DFT results

Formula  Symmetry  Functional  Remark  net magnetic moment μ [μB/atom]
tetragonal KTiCd₅  P4/nmm  DFT (r2SCAN)  the magnetic order is undecided  0.2
monoclinic CuAu₂TiSe₄  P2/m  r2SCAN+rVV10  -  0.0
ZrSbAs  Pnnm  DFT (r2SCAN)  -  0.0
tetragonal CuHfF₂  I-4  DFT (r2SCAN)  the magnetic order is undecided  0.0
tetragonal SrTa₃O₄  I4/mcm  DFT (r2SCAN)  -  0.0
Cs4SiTe4  P-43m  r2SCAN+rVV10  -  0.0
Ga4O5  P21  DFT (r2SCAN)  -  0.0
triclinic Mg₂CrWO₆  P1  r2SCAN+U  -  0.0
tetragonal PdHf₂O₅  P4/mbm  DFT (r2SCAN)  -  0.0
CoPd5CuGaS2  I-4m2  DFT (r2SCAN)  the magnetic order is undecided  0.2
orthorhombic Li₃La₂V₄O₁₂  Cmmm  DFT (r2SCAN)  -  0.0
monoclinic NaFe₄Sb₁₂  Cm  DFT (r2SCAN)  -  0.0
tetragonal Sc₃NbC₂O₂  P4/mmm  DFT (r2SCAN)  -  0.0
L21 ScPd₂Al  -  DFT (r2SCAN)  -  0.0
monoclinic Rb₆As₂TeSe₃S₄  P2₁/m  hybrid DFT (HSE06)  -  0.0
Co5O4(AsO4)  F-43m  r2SCAN+U  -  0.6
monoclinic PtAu₂O₅  C2/m  DFT (r2SCAN)  the magnetic order is undecided  0.0
monoclinic SrN₂ (strontium diazenide)  C2/c  DFT (r2SCAN)  -  0.0
trigonal Ca₃Zr₂O₄  P-3m1  DFT (r2SCAN)  -  0.0
BaTa3Zn5  P-3m1  DFT (r2SCAN)  the magnetic order is undecided  0.0
Mg3VO4  R-3m  DFT (r2SCAN)  -  0.0
triclinic Cu₅O₄F  P1  hybrid DFT (HSE06)  -  0.0
Sc2MoN4  P4/nmm  DFT (r2SCAN)  -  0.0
orthorhombic Ba₂NiAlN₃  Pmc2₁  DFT (r2SCAN)  -  0.0
orthorhombic Mo₄Si  Pnnm  DFT (r2SCAN)  -  0.0
LuCoC  P42/mmc  DFT (r2SCAN)  -  0.0
NbSbSe4  C2/c  r2SCAN+rVV10  -  0.0
tetragonal YFeC  P4₂/mmc  DFT (r2SCAN)  -  0.0
triclinic CsNa₂YBi₂  P1  DFT (r2SCAN)  -  0.0
tetragonal CuMgMnGaO₄  I-4  HSEsol  the magnetic order is undecided  0.6
monoclinic CaLa₂Po₄  P2/m  DFT (r2SCAN)  -  0.0
monoclinic Y₂FeC  C2/m  DFT (r2SCAN)  the magnetic order is undecided  0.5